Simulation summary

r2SCAN gives a neutral Hf vacancy in monoclinic HfO2 [P21/c] (Hf-rich) a defect formation energy of 15.47 eV.
r2SCAN predicts that a (010) slab of LaPtSn₃ [Cmmm] (top layer 2 Sn, then Pt) has a direction-averaged surface stress (tensile positive) of 2.7 N/m.
HSE06 predicts that a nearest-neighbor V(Si)–Ti(Hf) pair in hafnon (HfSiO₄) (remark: Ti_Hf–v_Si(-4) may not be converged; Ti_Hf–v_Si can rearrange into a lower defect) has a (3−/4−) level relative to the valence band maximum of 2.98 eV and a (3−/4−) level's depth below the conduction band minimum of 4.26 eV.
r2SCAN gives a neutral Zn vacancy in Ba2Zn2As2O [P63/mmc] (Zn-rich) a defect formation energy of 2.08 eV.
r2SCAN predicts that a (110) slab of GdMg₂ [Fd3̄m] (top layer GdMg, then Mg) has a work function Φ of 3.31 eV.
r2SCAN predicts that P migration by the interstitial mechanism in Y2O3 [Ia-3] (bixbyite, charge +5) (remark: r2SCAN's barrier changed by -0.50 eV from the smaller supercell to the larger, so it may not be converged in the cell's size) has a migration barrier for 3D percolation of 2.65 eV.
r2SCAN predicts that Alᵢ diffusion in zinc-blende CdTe [F4̄3m] (q = +1) has a migration barrier for 3D percolation of 0.58 eV.
r2SCAN predicts that a neutral La vacancy in LaNiGa2 [Cmmm] (La-rich) has a defect formation energy of 4.12 eV.